{"compound": "amorphous In-Ga oxide (In:Ga = 3:1)", "system": "In atom (bonded to 4 O at 2.03 to 2.08 Å), defect-free, quenched sample 7", "method": "HSE06 on r2SCAN geometries", "remark": "such values missed their lab check, which had only other elements; a learned potential made the glass", "quadrupole coupling constant C_Q of ¹¹⁵In [MHz]": -256}
{"compound": "WF₆ adsorption on AlN(101̄0) bearing Al–NH₂ and N–H terminations, one per top atom", "system": "coverage 1.08 per nm², reacted: split into WNH2F5 (with NH2 from the surface, on N) and F (on Al), 1 W-F bond opened", "method": "rev-vdW-DF2//r2SCAN+rVV10", "remark": "not checked against measurements; other products may be lower", "energy change on reactive adsorption of the gas-phase molecule (negative if exothermic) [eV]": -1.65}
{"compound": "solid Mg(C11H25N2Si)2 (C11H25N2Si has SMILES CC(C)[N-][Si](C)(C)CN1CCCCC1)", "system": "molecular crystal, space group P21/c, 4 formula units per primitive cell", "method": "PBE0-D4//rev-vdW-DF2", "remark": "the same calculation in rev-vdW-DF2 missed its lab check on differences between like compounds", "electronic energy change on sublimation (no vibrational terms) [kJ/mol]": 120.2, "sublimation enthalpy at 298 K from the static energy with a −2RT correction [kJ/mol]": 115.2, "D4 contribution to ΔE_sub (static) [kJ/mol]": 138.7}
{"compound": "wurtzite gallium nitride", "system": "Mn_Ga-Fᵢ complex, charge state +1, S = 1, approximately Cs symmetry", "method": "DD-PBE0 on HSE06 geometries", "remark": "may be spin-contaminated", "summed spin population Σρ(F) [electrons]": 0.00, "summed spin population Σρ(Ga) [electrons]": 0.08, "summed spin population Σρ(Mn) [electrons]": 2.53, "summed spin population Σρ(N) [electrons]": -0.61}
{"compound": "amorphous In-Ga-Zn oxide (In:Ga:Zn = 3:2:1)", "system": "12 Zn atoms, defect-free, quenched sample 4", "method": "r²SCAN", "remark": "not checked against measurements; a learned potential made the glass", "Zn 1s XPS binding energy shift from the all-Zn average (initial-state approximation, mean of the 7 sites coordinated to 4 O) [eV]": 0.00, "Zn 1s XPS binding energy shift from the all-Zn average (initial-state approximation, mean of the 5 sites coordinated to 5 O) [eV]": -0.01}
{"compound": "BAs (F-43m) with C on 3.12% of the As sites (1.1×10²¹ cm⁻³)", "system": "periodic array of neutral dopants, at the undoped r2SCAN lattice, no spin-orbit coupling", "method": "HSE06 on r2SCAN geometries", "remark": "not checked against measurements", "doping-induced valence band edge shift (aligned at the host cores) [eV]": 0.112, "retained spectral weight at the valence band maximum (VBM) [%]": 98, "C share of the VB edge [%]": 1.8, "shift of the conduction band minimum on doping, referenced to the host atomic cores [eV]": 0.074, "spectral weight retained by the conduction band edge [%]": 99, "C contribution to the conduction band minimum [%]": 0.2}
{"compound": "amorphous 4:1:1 indium-gallium-zinc oxide", "system": "Zn atom (bonded to 5 O at 2.03 to 2.15 Å), melt-quench model no. 7, without defects", "method": "r²SCAN", "remark": "such values missed their lab check; a learned potential made the glass", "⁶⁷Zn quadrupolar coupling constant C_Q [MHz]": -18.3, "asymmetry parameter of the nuclear quadrupole interaction": 0.43}
{"compound": "freestanding ZnO thin film with (0001) orientation and 6 cation layers derived from the wurtzite structure (P63mc)", "system": "2×2 slab, positive and negative faces covered with NH₂⁻ and H⁺, respectively, at 4 per 36 Å² each", "method": "one-shot HSE06 on r2SCAN+rVV10 orbitals and geometries", "remark": "not checked against measurements; includes the effect of the field from its faces' net charge", "surface excess energy per unit area relative to the parent crystal and gaseous NH₃ at 0 K, averaged over both sides [J/m2]": 1.054, "energy relative to bulk wurtzite (P63mc) and isolated NH₃ at 0 K [meV per cation]": 198.3}